DFT results

## clean Mo(110) surface, reaction Mo(PhEt)2 → C16H19Mo* + H* (by C-H scission; Mo(PhEt)2 = bis(ethylbenzene)molybdenum) at a full inhibitor layer of aniline (bound by aniline → C6H6N* + ½ H2; 2.6 per nm²), at a gas pressure of 10 Pa, in a 1.54 nm² simulation cell
transition-state theory on rev-vdW-DF2//r²SCAN+rVV10 results
remark: not checked against measurements; a spectator ligand has slipped on or left its metal; an unconfirmed saddle; other bonds change too; the inhibitors move aside, over an unknown barrier; with estimated vibrations
log k$_b$ (base 10, backward reaction, s⁻¹) at 250 °C: -4.2

## 0.25 ML O(hcp)/Ru(0001)-(2×2), C atom (in C9H9O3Ru; bonded to 3 C and Ru; one of 2 alike) of the adsorbed product of the step Ru(dmbd)(CO)3 → C9H9O3Ru* + H* (Ru(dmbd)(CO)3 dissociates at a C-H bond of one of the diene's methyls; dmbd = 2,3-dimethylbutadiene), adsorption density 0.99 nm⁻²
PBEsol ΔSCF on r²SCAN+rVV10 geometries results
remark: its lab check passed, but had no case like this; the product may have lower forms
binding energy E$_b$ of the carbon 1s level with respect to the Fermi energy after calibration to one experimental line: 284.80 eV

## amorphous Si$_3$N$_4$ substrate covered with NH$_2$ at 4.3 per nm² and NH at 4.3 per nm², etch step (*N)3SiF + HF(g) → (*N)2SiF2 + *NH (HF breaking the Si-N back bond), 1.16 nm² slab cell, reaction at the Si with starting bonds of 1.60 Å to F and 1.73, 1.76 and 1.78 Å to N, of which the 1.78 Å one is cleaved
rev-vdW-DF2//r²SCAN+rVV10 results
remark: r2SCAN+rVV10 missed its lab check on barriers; its edge-sharing tetrahedra may be unusually reactive; one patch of a glass that a learned potential made; one site of one small amorphous model; the surface is metastable, as it has a lower form
E(TS) − E(adsorbed reactants): 1.15 eV
E(TS) − E(separated reactants): 0.41 eV
back-reaction barrier: 2.24 eV

## BH3 adsorbed on α-cristobalite SiO2(101) with 2.4 OSiMe3 and 2.4 OH per nm², coverage 0.61 per nm², intact
r²SCAN+rVV10 results
remark: not checked against measurements; distant slab atoms move, so it may depend on the cell's size; one of several forms of this termination; at best metastable, as a reacted form is lower in r2SCAN+rVV10
ΔE$_{ads}$ relative to ½ B$_2$H$_6$(g): 0.26 eV

## neutral Mn atom interacting with a neutral Ir atom in vacuum, lowest electronic state identified
scalar-relativistic r²SCAN results
energy separation of the two lowest-lying electronic configurations found at an internuclear distance of 0.3 Å: 0.01 eV
energy separation of the two lowest-lying electronic configurations found at an internuclear distance of 0.35 Å: 0.38 eV
energy separation of the two lowest-lying electronic configurations found at an internuclear distance of 0.4 Å: 0.91 eV
energy separation of the two lowest-lying electronic configurations found at an internuclear distance of 0.45 Å: 0.23 eV
energy separation of the two lowest-lying electronic configurations found at an internuclear distance of 0.5 Å: 0.21 eV
energy separation of the two lowest-lying electronic configurations found at an internuclear distance of 0.6 Å: 0.46 eV

## amorphous phase of In-Ga-Zn-O with 4:1:1 cation stoichiometry, In atom (bonded to 6 O; 3.98 Å from the defect) at an O vacancy (charge +2; the missing O was bonded to 3 In and 1 Zn; nearest metals In at 2.3 Å, In at 2.4 Å, In at 2.4 Å, Zn at 2.7 Å and Ga at 3.6 Å)
LAK on r²SCAN geometries results
remark: such values missed their lab check, which had only other elements; a learned potential made the glass; includes a lasting rearrangement of the glass
C_Q(¹¹⁵In): -213 MHz

## low-density non-crystalline InGaZnO$_4$ (mass density 4.75 g/cm³), O atom (bonded to 1 In, 1 Ga and 2 Zn; 3.08 Å from the defect) at an O vacancy holding two H (charge +2; as one H on metal and a hydroxyl; the missing O was bonded to 1 Ga and 2 Zn; nearest metals Ga at 1.8 Å, Zn at 2.5 Å, Zn at 2.8 Å, In at 3.1 Å and Ga at 3.7 Å)
DFT (r2SCAN) results
remark: such values missed their lab check; a learned potential made the glass
¹⁷O quadrupolar coupling constant C_Q: 1.74 MHz
asymmetry η$_Q$ of the quadrupole coupling tensor: 0.51

## hydroxylated ZrO$_2$($\bar{1}$11) in the monoclinic phase, with 4.5 bridging OH/nm², reaction [C4H8O]H* + Hf(NMe2)4 → [C4H8O]Hf(NMe2)3* + HNMe2 (Hf(NMe2)4 = tetrakis(dimethylamido)hafnium) at a full inhibitor layer of butanal (bound by butanal + H* → C4H9O*; 3.0 per nm²), surface cell area 1.33 nm²
rev-vdW-DF2//r²SCAN+rVV10 results
remark: not checked against measurements; the top may be a constrained point on the way into the layer
apparent barrier (transition state vs. separated reactants): 0.26 eV

## tetragonal (P42/nmc) Hf0.5Zr0.5O2 with Gd on 6.25% of the cation sites and compensating vacancies on 1.56% of the O sites, clamped to the polar phase's (001) plane at +3% biaxial strain, in its own lowest orientation, one quasi-random Hf15Zr15Gd2O63 cell
r²SCAN+rVV10 results
remark: the tetragonal cell is distorted, and is tetragonal only on average
⟨Z*⟩ of Gd: 3.99 e
⟨Z*⟩ of Hf: 5.13 e
⟨Z*⟩ of Zr: 5.25 e
⟨Z*⟩ of O: -2.60 e

## F-terminated Si(100)-(2×1) (one F per dimer atom), surface Si atom (bonded to F and 2 Si, and to Cl of the adsorbate; 1.5 Å below the adsorbate-free surface's top heavy atom; one of 2 alike) beside reacted Cl2 (split into 2 × Cl (on Si)), adsorption density 0.85 nm⁻²
HSE06 ΔSCF on r²SCAN+rVV10 geometries results
remark: other products may be lower
Si 2p3/2 binding energy (referenced to the vacuum level of the adsorbate-free surface, calibrated to one measured line): 107.70 eV
XPS chemical shift of Si 2p3/2 from the substrate component: 1.98 eV

## electron-induced heterolytic cleavage of gas-phase TeH into the Te cation and the H anion
PBE0-D3(BJ)//ωB97X-D3(BJ) results
remark: not checked against measurements
thermochemical onset at 0 K: 11.12 eV

## aqueous conversion of [Ca(C2H4NO2)(H2O)5]⁺ (pentagonal bipyramidal, singlet, ligand bound by 2 carboxyl O) to [Ca(C2H4NO2)(H2O)6]⁺ (capped trigonal prismatic, singlet, ligand bound by 1 carboxyl O), balanced by liquid water; ligand, in any protonation state: glycinate
r²SCAN-D4/SMD//B3LYP-D4 with no outer waters results
remark: not checked against measurements
standard Gibbs energy change at 25 °C: -3.1 kJ mol⁻¹

## SiMeCl3 adsorbed on bare RuAl(110), not dissociated, surface concentration 1.00E14 cm-2
vdW-DF2 results
remark: the same calculation in r2SCAN+rVV10 missed its lab check; at best metastable, as a reacted form is lower in r2SCAN+rVV10
electronic adsorption energy ΔE$_{ads}$, exothermic negative: -0.49 eV

## the gas-phase dissociative ionization e⁻ + GeF3(OH) → GeF2(OH)⁺ + F + 2 e⁻
PBE0-D3(BJ)//ωB97X-D3(BJ) results
remark: not checked against measurements
thermochemical onset at 0 K: 14.41 eV

## zinc blende Si$_{0.5}$Ge$_{0.5}$, silicon vacancy, ordered-alloy cell, N↑ − N↓ equivalent to 3 μB with defect charge -1 and 2 μB with defect charge -2
hybrid DFT (HSE06) results
remark: the spin is unsure
configuration-coordinate difference ΔQ between the q = -1 and q = -2 equilibrium geometries: 3.26 amu^½ Å
largest atomic displacement between the -1 and -2 charge states: 0.16 Å

## N_O + H near the interface of amorphous Al$_2$O$_3$ on amorphous InGaZn$_4$O$_7$, z = 6.4 Å into amorphous InGaZn$_4$O$_7$, with z = 0 at interface 1
DFT (r2SCAN) results
remark: one site in one model; one charge is only metastable; the glass itself may hold the carrier; includes a wider rearrangement of the stack; the same calculation in HSE06 missed its lab check
E$_t$ − E$_v$ (+1/0), a-InGaZn$_4$O$_7$: -0.03 eV